{"formula": "RhCoY2", "sg": "P4/mmm, no. 123", "xc": "r2SCAN", "optical reflectivity R at 450 nm [%]": 48, "optical reflectivity R at 550 nm [%]": 51, "optical reflectivity R at 633 nm [%]": 57, "optical reflectivity R at 650 nm [%]": 57}
{"formula": "RuMnV2", "sg": "Fm-3m, no. 225", "case": "99Ru Mössbauer parameters", "xc": "r2SCAN", "δ(Ru) relative to metallic Ru [mm/s]": 0.23, "Ru quadrupole coupling constant [mm/s]": 0.00}
{"formula": "PdRh2Y2", "sg": "P4/mbm, no. 127", "xc": "r2SCAN", "colour parameter L*": 81, "CIE a*": 1, "b* value": -1, "colour coordinate C* (CIELAB)": 1}
{"formula": "InMnNi2", "sg": "I4/mmm, no. 139", "xc": "r2SCAN", "bare Drude plasma energy [eV]": 6.74, "minimum principal-axis bare plasma energy ħω_p,min [eV]": 6.27, "lowest plasmon energy [eV]": 13.26, "−Re(ε)/Im(ε) at a wavelength of 633 nm": 0.14, "total solar absorptance of an opaque surface [%]": 39, "daylight transmittance of a 10 nm film [%]": 35}